At the r2SCAN on HSE06 geometries level, Ga on the Si site paired with vanadium on the Si site in 4H-silicon carbide (4H polytype, charge -1, spin 1/2, on the hexagonal site of Si and the quasi-cubic site of Si, about Cs symmetry, nucleus: Ga with 4 C at 1.99 to 2.02 Å, part of the defect, 3.08 Å from the atom with the most spin) (remark: rough, as it's sensitive to the k-mesh; the isotropic part lacks core polarization; in a test radical the isotropic part was over 25% off the all-electron value) shows an isotropic ⁶⁹Ga hyperfine coupling a of 1.64 MHz and an axial ⁶⁹Ga hyperfine coupling b (A∥ = a + 2b) of -2.54 MHz.
At the HISS level, a vacancy of O next to a vacancy of O in monoclinic HfO2 (P21/c) (on the O site with 3 Hf neighbours at a mean 2.08 Å and the O site with 3 Hf neighbours at a mean 2.08 Å, net spin 1 μB at charge +3 and 0 μB at charge +2) (remark: the pair isn't bound at some charges; such values missed their lab check) shows a relaxation energy (charge +3, from the geometry of charge +2) of 0.95 eV, a Huang Rhys factor (charge +3, from the geometry of charge +2) of 32, an effective phonon energy (charge +3, along the +3/+2 configuration coordinate) of 23 meV, a relaxation energy (charge +2, from the geometry of charge +3) of 1.11 eV, a Huang Rhys factor (charge +2, from the geometry of charge +3) of 37 and an effective phonon energy (charge +2, along the +3/+2 configuration coordinate) of 25 meV.
According to r²SCAN, P63mc AlN containing 1.3×10²¹ cm⁻³ of Tl_Al substitutional defects (2.78% of Al sites) (periodic array of neutral dopants, at the undoped r2SCAN lattice, no spin-orbit coupling) (remark: the same calculation in HSE06 missed its lab check) has a calculated change in the band gap on doping (between the host-like band edges) of -0.813 eV.
According to HSE, a Ga dangling bond with three N back-bonds and added SH near the SiO₂ interface on the polar faces of Al₀.₂₅Ga₀.₇₅N (0.6 Å into the Al0.25Ga0.75N from interface 1, the metal face, (0001), of Al0.25Ga0.75N against SiO2) (remark: one site in one model; the site was built around H, so may be tight; a lower structure may be missing; the passivant also bonds to other atoms; the passivant doesn't stay bonded at the defect; the defect moves or rebonds away from this site; its depth differs with its charge; not checked against measurements) has a binding energy (positive if bound) relative to a free SH radical (charge +1 before and after) of 0.84 eV.
According to r2SCAN+rVV10, an interstitial Fe atom in galena (lead sulfide) has a Bader charge of the Fe atom (defect charge +3) of 1.12 e, a Bader charge of the Fe atom (defect charge +2) of 0.94 e and a Bader charge of the Fe atom (defect charge +1) of 0.74 e.
At the HSE level, Mg on the Ga site paired with Mn on the Ga site in wurtzite gallium nitride (P6₃mc) (charge 0, spin 3/2, about Cs symmetry, nucleus: Ga with 4 N at 1.94 to 1.98 Å, 3.18 Å from the atom with the most spin, mean of 2 alike) shows a quadrupole coupling eQVzz/h of ⁶⁹Ga of 11.7 MHz, a field-gradient asymmetry η of 0.70, a net spin on the atom (in its Voronoi cell) of 0.011 electrons, a net s spin on the atom (in its PAW sphere) of 0.005 electrons and a net p spin on the atom (in its PAW sphere) of 0.009 electrons.
At the ωB97M-V/C-PCM//B3LYP-D4 level, the aqueous SiH₂(GeH₃)-GeH₃ + HF reaction (Si–Ge cleavage, SiGe cluster model) (4 further explicit waters, etchant at 1 mol/L, associative path) (remark: this method missed its lab check) shows a Gibbs energy of the reactant complex relative to the separated reactants (25 °C) of 42.0 kJ/mol, a Gibbs energy of the first transition state relative to the separated reactants (Si-F forms and 2 H transfers, 25 °C) of 83.6 kJ/mol, a Gibbs energy of the first intermediate relative to the separated reactants (adduct, 25 °C) of 81.6 kJ/mol and a Gibbs energy of the product complex relative to the separated reactants (25 °C) of -32.1 kJ/mol.
At the GGA-PBEsol level, Pca2₁ Hf₀.₅Zr₀.₅O₂ with 12.5% Ti on the cation sites ((111) film at -2% biaxial strain, one quasi-random Hf14Zr14Ti4O64 cell, uniform polarization reversal with the polar and spacer layers swapping roles) (remark: not checked against measurements) shows a switching barrier of 43.2 meV per formula unit, an energy of the reversed state relative to the start, with the dopants left in place of -0.7 meV per formula unit and a spontaneous polarization (half the charge switched along c) of 60.2 μC/cm².
According to ωB97M-V//ωB97X-D3(BJ), the gas-phase dissociation MoCl5(OSiMe3) → MoCl5 + OSiMe3 (remark: not checked against measurements) has a bond dissociation energy at 0 K of 2.31 eV.
According to r2SCAN ΔSCF on HSE06 geometries, a Si atom (bonded to 3 Si at 2.33 to 2.35 Å and 1 Ge at 2.38 Å; 3.0 Å from the defect's centre; 0.7 Å into the Si0.5Ge0.5 from the interface) at interstitial H (charge +1; at the interface) in a stack of Si₀.₅Ge₀.₅ biaxially strained to match the underlying Si(001) substrate (remark: atoms' shifts narrowly missed their lab check; one small model of the interface; the frozen core made Si's shifts 12% too large in test molecules) has a core-level Si 2p binding-energy shift (relative to the same atom without the defect) of 0.32 eV.
According to B3LYP-D4/C-PCM, the third transition state in the aqueous cleavage of the Si-N bond of SiCl(OH)2-NHSiH3 (a cluster model of nitride with leftover Cl) by two HF (3 further explicit waters, etchant at 1 mol/L, its parts already together, associative path; at this point: Si-N breaks) has a Si-N distance (bond to the leaving group) of 2.667 Å and a magnitude of the imaginary frequency of 56 cm-1.
At the HISS level, interstitial O near the a-Al₂O₃/a-InGaZnO₄ interface (4.4 Å into the amorphous InGaZnO4 from interface 1, bonded to 2 O at charge +2, bonded to 2 Ga + 1 Zn at charge -2) (remark: one site in one model; includes a wider rearrangement of the stack; the defect moves or rebonds away from this site; its depth differs with its charge; the same calculation in HSE06 missed its lab check) shows a transition level above valence band of amorphous InGaZnO4 (+2/0) of 1.35 eV.
At the rev-vdW-DF2//r2SCAN+rVV10 level, the etch step (*Si)2CCl2 + Cl(g) → (*Si)CCl3 + *Si• (Cl• breaking the C-Si back bond, from the C side; once the site has reacted with 1 Cl2; C in place of the reacting Si atom) on dimer-reconstructed Si(100)-(2×1) surface with each dimer atom capped by one Cl (1.18 nm² cell) (remark: not checked against measurements; includes the strain of a crowded layer; other bonds change too; without the halogen atom's spin-orbit coupling) shows a reaction energy (from the separated reactants to the product) of -2.52 eV.
According to TASK, interstitial H near the nitrided SiO₂/4H-SiC(112̄0) interface (0.2 Å into the 4H-SiC from interface 1, bonded to 1 N at charge +1, bonded to 1 Si at charge -1) (remark: one site in one model; the same calculation in HSE06 missed its lab check) has an effective correlation energy U (charge 0) of -3.22 eV.
According to ωB97M-V//ωB97X-D3(BJ), the gas-phase dissociation SnCl3(hfac)⁺ → SnCl3 + hfac⁺ (rearranged) (hfac: hexafluoroacetylacetonato) (remark: not checked against measurements) has a dissociation energy at 0 K of 3.11 eV.
At the GGA-PBEsol level, the band of the torsion of OH bonded to Si (one mode per cell) at the reacting site before the step O-HfCl3* + tBuOH → O-HfCl2(OtBu)* + HCl (earlier: HfCl4 binds at O-H and loses Cl as HCl) on alpha-cristobalite SiO₂ (101) surface carrying 4.9 × 10¹⁴ single silanols/cm² (1.6 nm² cell) (remark: not checked against measurements; rough, from few k-points) shows an infrared intensity (per cell, summed over both in-plane directions) of 110 km/mol.
At the HSE06-D3(BJ)//r2SCAN+rVV10 level, the reaction AsH2* → AsH* + H* (decomposition of an adsorbed fragment; the group's H moves to a surface Ge atom that is two bonds from its site, and its As atom bonds to a surface Ge atom that is two bonds from its site) at the two atoms of one dimer (Ge-AsH2 and Ge-H) on (001)-(2×1) surface of Si with a Ge surface layer one atom thick, clean away from the reaction site (2.36 nm² cell) (remark: not checked against measurements; a bare dimer is flat rather than buckled in some state) shows a reaction energy (to the product, at the best site found) of -0.31 eV.
According to r2SCAN on r2SCAN+rVV10 geometries, an N atom (bonded to 2 C and Si, and to Zn of the surface; one of 2 alike) of intact adsorbed SiMe2(NMe2)2 on hydroxylated wurtzite ZnO(0001), with 5.6 bridging OH per nm² (coverage 0.92 per nm²) (remark: the slab has an unscreened polarization field; a bond of the surface opens) has a Bader charge of N (ground state) of -1.39 e, a Bader charge of N (with the core hole, counting its charge) of -1.27 e, an adsorbate's gain of Bader electrons with the core hole (which overstates the charge transfer) of 0.22 and a range of the initial-state N 1s shifts over the like atoms (highest less lowest) of 0.06 eV.
At the r2SCAN+rVV10 level, a freestanding (101̄0)-oriented film of wurtzite GaN (P63mc, 6 cation layers thick) (2×1 cell, bare, doped with 1 Sc for Ga per 33 Å² cell, dopants in the second cation layer) (remark: this method missed its lab check) shows a segregation energy from the film's middle (negative if favorable) of -0.038 eV per Sc.
At the harmonic transition-state theory on optB88-vdW//rev-vdW-DF2 level, CH₃N(C)CH₂CHCH₂* → CH₃N(C)CH₂CCH₂* + H* on Ni(111) (remark: the same calculation in rev-vdW-DF2 missed its lab check on barriers) shows a log10 of the forward rate constant in s⁻¹ (200 °C) of 6.3, a log10 of the forward rate constant in s⁻¹ (300 °C) of 7.5, a log10 of the forward rate constant in s⁻¹ (400 °C) of 8.4 and a log10 of the backward rate constant in s⁻¹ (300 °C, per site at unit coverages) of 7.9.
At the HSE06 on r2SCAN geometries level, an O atom (neighbours Zn at 1.96 Å (which has 4 O), Zn at 1.99 Å (3 O), Zn at 2.06 Å (4 O), Zn at 2.10 Å (5 O); 2.49 Å from the defect) at an O vacancy (charge 0; the missing O was bonded to 1 Ga and 2 Zn; nearest metals Zn at 1.6 Å, Zn at 1.6 Å, Ga at 1.6 Å, Zn at 3.2 Å and Zn at 3.4 Å) in amorphous Ga-Zn oxide (Ga:Zn = 1:5) (remark: such values missed their lab check; a learned potential made the glass) shows a quadrupole coupling C_Q of ¹⁷O of 3.88 MHz and a field-gradient asymmetry η of 0.60.
According to RPBE//r2SCAN+rVV10, the reaction I* + H* → HI(g) (recombinative desorption) at two top atoms that face each other across a trough (Ge-I and Sn-H) on hydrogen-passivated germanium (110) surface outside the reaction site (1.36 nm² cell) (remark: r2SCAN+rVV10 missed its lab check on barriers; no saddle was found) has an activation barrier of 1.38 eV.
According to HSE06 on r2SCAN+rVV10 geometries, layered hexagonal GaN co-doped with 12.5 cat% Sr and 12.5 cat% Sn, held flat (stress-free, one quasi-random Ga36Sr6Sn6N48 cell) (remark: not checked against measurements) has an energy relative to the wurtzite phase of 390.5 meV per formula unit.
At the HSE level, a Ge dangling bond (backed by three Ge) with added Cl near the interface of GeO2 on Ge(001) (1.5 Å into the Ge from interface 2) (remark: one site in one model; shallow levels aren't counted; a lower structure may be missing) shows a stable charge across the gap of Ge of 0.00 e.
At the HSE06 ΔSCF on r2SCAN+rVV10 geometries level, a C atom (in C4H10Ga; bonded to 3 H and C; one of 2 alike) of the adsorbed product of the step O-H* + GaEt3 → O-GaEt2* + C2H6 on rutile SnO₂(110) bearing terminal and bridging OH at 4.7 and 4.7 nm⁻² respectively (coverage 0.78 per nm²) (remark: its lab check passed, but had no case like this; the product may have lower forms) shows a core-level C 1s binding energy (from the vacuum level of the adsorbate-free surface, calibrated to one measured line) of 289.51 eV.
According to ωB97X-V, the product complex of the gas-phase ligand exchange RuOF4 + GeH4 → RuH(O)F3 + GeH3F (singlet) has a total Hirshfeld charge on the first reactant's atoms of -0.31 e.
According to detailed balance with unit sticking on r2SCAN+rVV10//rev-vdW-DF2, HCN adsorbed on Al/Ru-terminated RuAl(110) (remark: the same calculation in rev-vdW-DF2 missed its lab check on binding energies; the slab's lower magnetic state isn't used) has a log10 of the desorption rate constant in s⁻¹ (200 °C) of -9.9, a log10 of the desorption rate constant in s⁻¹ (300 °C) of -5.2 and a log10 of the desorption rate constant in s⁻¹ (400 °C) of -1.9.
At the GGA-PBEsol level, Ba/Zr co-doped SrTiO₃ perovskite (6 Ba replacing Sr and 6 Zr replacing Ti per 8 f.u.) (one quasi-random cell, stress-free, space group Cm, pseudocubic axes a ≤ b ≤ c, single domain at 0 K and fixed strain) (remark: not checked against measurements; the cell is polar, so this may be a frozen ferroelectric's response; omits the quantum motion that keeps real SrTiO3 non-polar) shows a permittivity between fields of ±1 MV/cm (along b) of 84.4, a polarization induced by 1 MV/cm (along b, in the stiffer sense) of 6.64 μC/cm², an energy density stored at 1 MV/cm (along b, in the stiffer sense) of 3.09 J/cm³, a polarization induced by 1 MV/cm (along b, in the softer sense) of 8.13 μC/cm² and an energy density stored at 1 MV/cm (along b, in the softer sense) of 3.97 J/cm³.
According to rev-vdW-DF2, an AbA-BaB-AcA-stacked MoSe₂/WSe₂/WSe₂ heterotrilayer (bottom layer first) (sites lettered from the bottom, anions in capitals, strained to a common lattice) (remark: not checked against measurements; sensitive to the choice of valence shells) has an interlayer binding energy (per interface) of 22.67 meV/Å².
At the rev-vdW-DF2 level, F absorbed interstitially below the stepped Mo(321) surface (the most weakly bound atom of an adsorbed layer of 10.8 F atoms/nm² (6 per cell), with the others left on the surface, most stable site up to 2.15 Å deep) shows a largest displacement of a host atom (in the cell, from all its F atoms together) of 0.88 Å and a strain energy of the host lattice (in the cell, from all its F atoms together) of 3.13 eV.
According to RPBE at r2SCAN's lattice, a native C interstitial paired with a native C interstitial in carbon (C) (Fd3̄m) (charge -1, C1 symmetry, local vibrational mode: the highest of 9 found about its light atoms, mainly a stretch of C-C) has a harmonic wavenumber of 1961 cm-1.
At the rev-vdW-DF2 level, B ingress at the Si-terminated (021) face of ZrSi₂ (axes c < a < b, 1.6 B atoms/nm², from its most stable site on the surface to that up to 2.58 Å deep) (remark: not checked against measurements; the saddle leads to a state with a displaced host atom) shows an overall barrier (without zero-point energy) of 1.29 eV, a zero-point correction to the barrier of -0.05 eV and a rate prefactor (300 °C) of 1.1e+13 s⁻¹.